Computed values

Q: What does HSE06 give for Ag on Al's site in wurtzite AlN (space group P63mc) (charge +1, spin 3/2, about C3v symmetry, nucleus: Al with 4 N at 1.87 to 1.90 Å, 3.13 Å from the atom with the most spin, mean of 3 alike) (remark: the isotropic part lacks core polarization)?
A: The ²⁷Al Fermi contact coupling A$_{iso}$ is -4.81 MHz and the ²⁷Al dipolar hyperfine coupling b (A$_∥$ = a$_{iso}$ + 2b) is 0.43 MHz.